DFT results

GFN1-xTB (tight binding) run on HfGeSi₄N₈ in P1, No. 1 (remark: doubtful) finished: hole mass (harmonic mean over directions) = 3.338 m_e
DFT (LDA) run on ZrSnSSe₃ in Cm, No. 8, 2D sheet, 2-layer stack finished: hole mass (harmonic mean over directions) = 0.281 m_e
DFT (LDA) run on Rb₂KF₃ in C2/c, No. 15 (remark: doubtful) finished: hole mass (harmonic mean over directions) = 5.474 m_e
DFT (LDA) run on InP₃O₉ in Cc, No. 9 (remark: doubtful) finished: hole mass (harmonic mean over directions) = 2.729 m_e
DFT-r2SCAN run on ScAl₂B₅N₈ in Cm, No. 8 finished: hole mass (harmonic mean over directions) = 2.415 m_e
DFT (LDA) run on MoSeTe in R3m, No. 160 finished: hole mass (harmonic mean over directions) = 1.007 m_e
PBE+D3(BJ) run on AgGaBr₄ in C2/m, No. 12 finished: hole mass (harmonic mean over directions) = 1.077 m_e
r²SCAN+D3(BJ) run on ZrNCl in R3̄m, No. 166, 2D sheet, 2-layer stack finished: hole mass (harmonic mean over directions) = 1.399 m_e
DFT-r2SCAN run on InAlO₃ in R3c, No. 161 finished: hole mass (harmonic mean over directions) = 2.738 m_e
TASK run on high quartz (SiO₂) (remark: doubtful) finished: hole mass (harmonic mean over directions) = 4.111 m_e
rev-vdW-DF2 run on 1T-SnSe2 in P-3m1, sheet, 4 layers finished: hole mass (harmonic mean over directions) = 1.189 m_e
DFT (LDA) run on Cs₃Rb₃Au₂Ge₈ in Pmm2, No. 25 (remark: doubtful) finished: hole mass (harmonic mean over directions) = 0.400 m_e
rSCAN run on PbI₂ in Cmce, No. 64, 2D sheet, 4-layer stack finished: hole mass (harmonic mean over directions) = 0.943 m_e
DFT-PBEsol run on TiSiN₂O in Cc, No. 9 (remark: doubtful) finished: hole mass (harmonic mean over directions) = 2.220 m_e
LDA+SOC run on Na3BSe2S in Cc finished: hole mass (harmonic mean over directions) = 1.717 m_e
DFT-PBEsol run on Ga₃AsP₂O₁₂ in C2, No. 5 (remark: doubtful) finished: hole mass (harmonic mean over directions) = 3.568 m_e